Calculated properties

Crystal; Symmetry; Case; Method; Remark; Electron mobility μn in the solar cell [cm²/Vs]; μh in the photovoltaic cell [cm²/Vs]
LiGa2SbSe2; I-4m2; light: sun, lifetime: 1, gap: HSE06, bands: semilocal, shift: 0.8; AMSET (on r2SCAN's bands); with an input set by hand; 690.7; 138.5
β-PbO; Pbcm; -; AMSET (on r2SCAN's bands); -; 71.8; 2.4
orthorhombic RhPS; Pca2₁; light: 405, lifetime: 1, gap: G0W0, bands: semilocal; AMSET (on r2SCAN's bands); -; 351.5; 315.3
tetragonal Cu₃In₂Ga₃P₂S₆; P4̄m2; -; AMSET (on r2SCAN's bands); -; 678.3; 26.7
trigonal Te; P3₁21; -; AMSET (on r2SCAN's bands); -; 2676.7; 1163.1
Cu3In3Ga2P2S6; P-42c; -; AMSET (on r2SCAN's bands); -; 853.0; 36.2
monoclinic K₃LaBi₂Se₆; C2/m; light: 520, lifetime: 1, gap: HSE06, bands: semilocal; AMSET (on r2SCAN's bands); -; 4.7; 4.9
LiGaAl3As3Se2; Imm2; light: 520, lifetime: 1, gap: HSE06, bands: semilocal; AMSET (on r2SCAN's bands); -; 404.5; 58.4
chalcopyrite CuAlSe₂; -; light: 450, lifetime: 1, gap: HSE06, bands: semilocal; AMSET (on r2SCAN's bands); -; 850.7; 65.8
tetragonal SrAg₂O₂; I4₁/amd; light: 405, lifetime: 1, gap: HSE06, bands: semilocal; AMSET (on r2SCAN's bands); -; 8.7; 4.0
monoclinic Bi₂Mg₈Te₅; C2; light: 520, lifetime: 1, gap: HSE06, bands: semilocal; AMSET (on r2SCAN's bands); -; 336.0; 8.5
Cs8Pb7ZnO12; R3; light: 450, lifetime: 1, gap: HSE06, bands: semilocal; AMSET (on r2SCAN's bands); -; 36.1; 21.1
PtI2Br2; Cmmm; -; AMSET (on r2SCAN's bands); -; 259.2; 40.0
orthorhombic InAl₂As₃; Imm2; light: lamp, lifetime: 1, gap: HSE06, bands: semilocal; AMSET (on r2SCAN's bands); -; 1326.5; 172.5
CdZn4Te5; I-4; -; AMSET (on r2SCAN's bands); -; 665.1; 75.0
rhombohedral Sr₄PbTe₄Se; R3m; light: 520, lifetime: 1, gap: HSE06, bands: semilocal; AMSET (on r2SCAN's bands); -; 21.3; 7.0